First-principles data

r²SCAN run on GaAl2BN4 (P21) finished: energy of formation = -1.2 eV per atom
r²SCAN run on tetragonal titanium silicide Ti₇Si₃ (I4, no. 79) finished: net moment = 0.0 μB per atom
GW (G0W0 from r2SCAN) run on NaLiTi2H2F12 (C2/c) finished: calculated band gap = 9.4 eV
r2SCAN+U run on hexagonal iron platinum oxide Fe₄Pt₃O₁₂ (P6₃/mmc, no. 194) finished: calculated band gap = 0.1 eV